DFT results

MoSn$_4$Cd$_3$Cu$_8$Te$_8$Se$_8$ (space group Cm, monoclinic) was studied in r2SCAN+rVV10 (remark: the magnetic order is undecided), where its net moment equals 0.04 μB per atom. Within DFT (r2SCAN), monoclinic rubidium molybdate is found to have a net moment of 0.00 μB per atom. Within DFT (r2SCAN), PdZr$_2$Sb$_3$ (space group P$\bar{4}$m2, tetragonal) is found to have a net moment of 0.00 μB per atom. ZnNi$_{12}$Cr$_3$ (space group P4/mmm, tetragonal) was studied in DFT (r2SCAN), where its net moment equals 0.31 μB per atom. Within DFT (r2SCAN), ilmenite-type zinc metatitanate (space group R$\bar{3}$, rhombohedral) is found to have a net moment of 0.00 μB per atom. Within optB86b-vdW, LiHgPS4 (space group I-4) is found to have a net moment of 0.00 μB per atom. Within DFT (r2SCAN), VTiN$_2$ (space group P4/mmm, tetragonal) is found to have a net moment of 0.00 μB per atom. NdCsO$_2$ (space group P6$_3$/mmc, hexagonal) was studied in DFT (r2SCAN) (remark: 4f moments left out), where its net moment equals 0.00 μB per atom. WBe3 (space group R-3m) was studied in DFT (r2SCAN), where its net moment equals 0.00 μB per atom. Within r2SCAN+D4, Bi$_4$Pt$_3$Te$_2$ (space group P31m, trigonal) is found to have a net moment of 0.00 μB per atom. Fe$_{15}$Ti$_{16}$Sb (space group Fm$\bar{3}$m, cubic) was studied in DFT (r2SCAN), where its net moment equals 0.27 μB per atom. Within DFT (LDA), Bi$_5$HgSr$_8$ (space group I$\bar{4}$, tetragonal) is found to have a net moment of 0.00 μB per atom. Within DFT (r2SCAN), CuSc$_2$Si (space group P2$_1$/m, monoclinic) is found to have a net moment of 0.00 μB per atom. Within r2SCAN+rVV10, Pt$_2$HgS$_3$ (space group R$\bar{3}$m, rhombohedral) is found to have a net moment of 0.00 μB per atom. Within DFT (r2SCAN), Ba2AgGa7 (space group P-4m2) is found to have a net moment of 0.00 μB per atom. Within DFT (r2SCAN), Ag$_{32}$WSc$_{31}$ (space group Im$\bar{3}$m, cubic) is found to have a net moment of 0.00 μB per atom.